{"formula": "MoFePtNi", "case": "thin (100)-oriented layer, about 7 Å thick, with Cr for the outermost Fe", "xc": "r²SCAN", "remark": "doubtful", "E_vac − E_F [eV]": 4.57}
{"formula": "L12 VPd3", "case": "(111) facet, 4.4 Å film", "xc": "BEEF-vdW", "E_vac − E_F [eV]": 5.10}
{"formula": "TaNb5Ru6", "sg": "Immm", "case": "(010) facet, 10.3 Å film", "xc": "GGA-PBEsol", "E_vac − E_F [eV]": 4.27}
{"formula": "AgGa2AsSe2", "sg": "I-4m2", "case": "(100) facet, 10.0 Å film", "xc": "vdW-DF3-opt2", "E_vac − E_F [eV]": 4.68}
{"formula": "Pt2Te", "sg": "P63/mmc", "case": "(11-20) surface, 7.8 Å film", "xc": "GGA-PBEsol", "E_vac − E_F [eV]": 5.00}
{"formula": "RhPt2Ga2", "sg": "P-3m1", "case": "(11-20) facet, 8.2 Å film", "xc": "r²SCAN", "E_vac − E_F [eV]": 4.88}
{"formula": "Cu3BiSe4", "sg": "Pmn21", "case": "(010) facet, 13.7 Å film", "xc": "DFT-LDA", "E_vac − E_F [eV]": 4.97}
{"formula": "Y2HfGa2", "sg": "P4/mbm", "case": "(100) surface, 7.3 Å film", "xc": "r2SCAN+SOC", "E_vac − E_F [eV]": 2.98}
{"formula": "CaPdBi", "case": "(100) film, about 11 Å thick (on the ordered crystal's own axes), with Zn for the outermost Bi", "xc": "r²SCAN", "E_vac − E_F [eV]": 3.51}
{"formula": "Ag6Al", "sg": "R-3", "case": "(0001) surface, 4.7 Å film", "xc": "MVS", "E_vac − E_F [eV]": 4.31}
{"formula": "CuAl11", "sg": "C2/m", "case": "(100) facet, 21.7 Å film", "xc": "N12", "E_vac − E_F [eV]": 3.89}
{"formula": "Ti3AgTe6", "sg": "R-3", "case": "(10-10) facet, 7.6 Å film", "xc": "GGA-PBEsol", "E_vac − E_F [eV]": 4.83}
{"formula": "Cr3N2", "case": "thin (0001)-oriented layer, about 7 Å thick, with P for the outermost N", "xc": "BLYP", "E_vac − E_F [eV]": 5.12}
{"formula": "Zr2TiTe6", "sg": "C2/m", "case": "isolated sheet, 1 layer", "xc": "r2SCAN+D3(BJ)", "E_vac − E_F [eV]": 4.95}
{"formula": "SrPd4Si4", "sg": "I4/m", "case": "(100) facet, 8.3 Å film", "xc": "HISS", "E_vac − E_F [eV]": 4.28}
{"formula": "Y3Si", "case": "thin (010)-oriented layer, about 14 Å thick, with Sc for the outermost Y", "xc": "r²SCAN", "E_vac − E_F [eV]": 3.14}
{"formula": "NbMo3S4Se4", "sg": "Cm", "case": "isolated sheet, 2 layers", "xc": "HSE06+D3(BJ)", "E_vac − E_F [eV]": 5.85}
{"formula": "RuAl8", "sg": "I4/mmm", "case": "(100) facet, 12.6 Å film", "xc": "GGA-PBEsol", "E_vac − E_F [eV]": 3.95}
{"formula": "Y3C", "sg": "R-3m", "case": "(11-20) surface, 7.1 Å film", "xc": "r²SCAN", "E_vac − E_F [eV]": 2.83}
{"formula": "LaRuSn3", "sg": "I4mm", "case": "(100) facet, 4.7 Å film", "xc": "HSE", "E_vac − E_F [eV]": 3.95}
{"formula": "Sc3HfCu2", "sg": "P4mm", "case": "(110) facet, 9.0 Å film", "xc": "GGA-PBEsol", "E_vac − E_F [eV]": 3.36}
{"formula": "GdIr2Si2", "sg": "I4/mmm", "case": "(100) surface, 4.0 Å film", "xc": "HSE", "remark": "not the ground state", "E_vac − E_F [eV]": 4.49}
{"formula": "CaY2O2", "sg": "I4/mmm", "case": "(100) facet, 3.9 Å film", "xc": "DFT-LDA", "E_vac − E_F [eV]": 2.84}
{"formula": "NbFe2In", "sg": "Fm-3m", "case": "(110) facet, 4.3 Å film", "xc": "HSE", "remark": "doubtful: this k-mesh is coarse for a metal", "E_vac − E_F [eV]": 4.46}